BaGeOsO6 (P312) by MACE-MPA-0 (machine-learned potential) -> frequency of the lowest Γ-point optical mode (negative values denote imaginary frequencies) 74.56 1/cm
YAg2Si2 (I4/mmm), Ti substituting for Y, 1 in 5 by r2SCAN -> substitution energy E_sub 2.69 eV
HfTiPt2Se6Te2 (P1) by r2SCAN+D3(BJ) (remark: doubtful: the average over energy may be far from the value at the Fermi level itself, and can even change the other way) -> D(E) averaged from about 0.4 eV below to about 0.4 eV above EF 0.230 states/eV per atom
ZrCoSi2 (Immm) by r2SCAN -> D(E) averaged from about 0.4 eV below to about 0.4 eV above EF 0.347 states/eV per atom
Sr4Zn4Bi3AsF4 (I4mm) by HSE06 -> D_calc 6.496 g/cm^3, mean nearest-neighbor separation 2.597 Å, a 6.106 Å, c-axis length 19.06 Å, mean interatomic distance between bismuth and its 4 nearest neighbouring atoms 2.805 Å, mean interatomic distance between arsenic and its 4 nearest neighbouring atoms 2.593 Å
BaCaCdPAs (Cmc21), (100) facet, t_film = 8.7 Å by BEEF-vdW -> computed lowest direct bandgap 0.742 eV
In5AsSb4 (I-4), (100) surface, 15.2 Å film by GAM -> E_vac − E_VBM 4.22 eV
Cs2RbNbOF5 (I4mm), (100) facet, t_film = 6.6 Å by SevenNet-0 (machine-learned potential) -> surface energy 0.09 J/m²
Cd2B2O5 (P-1), Al substituting for Cd (site 2 of 2), 1 in 8 by r2SCAN -> a 3.438 Å, lattice constant b 6.350 Å, c-axis length 9.845 Å, mean dopant-site bond length (CN = 6) 2.015 Å, atomic volume change ΔΩ/Ω0 -2.097 %
Au3Ag2 (I4/mmm), (110) surface, 8.1 Å film by rMS-RPBEl -> electron work function 4.52 eV
Ca3Ir2B (C2/c), neutral antisite Ca on the Ir sublattice (CaIr), 24-atom supercell by r2SCAN-L -> D(E) averaged from about 0.4 eV below to about 0.4 eV above EF 0.501 states/eV per atom
Ca2Ir4Ga3Sn (P-4m2), neutral Ga monovacancy (VGa) (5-fold site), 30-atom supercell by PBEsol -> D(E) averaged from about 0.4 eV below to about 0.4 eV above EF 0.521 states/eV per atom
Ag3In4Sn (P3m1), neutral antisite Sn on the Ag sublattice (SnAg) (site 1 of 3), 32-atom simulation cell, with respect to the elemental phases by SOGGA11 (remark: doubtful: it includes the strain energy of another functional's geometry) -> energy of formation 0.06 eV
PdAu9Ag2 (P4/mmm), neutral Au monovacancy (VAu) (site 3 of 4), 24-atom supercell by HSE06 -> D(E) averaged from about 0.4 eV below to about 0.4 eV above EF 0.237 states/eV per atom
beta-WSnO4, In-for-Sn substitution (InSn), substitution level 1/4 by r2SCAN -> a 7.308 Å, mean dopant-site bond length (CN = 3) 2.211 Å, atomic volume change ΔΩ/Ω0 -1.672 %
In2AlAs3 (P63mc), (10-10) facet, t_film = 3.6 Å by HSE06 -> computed E_gap 2.26 eV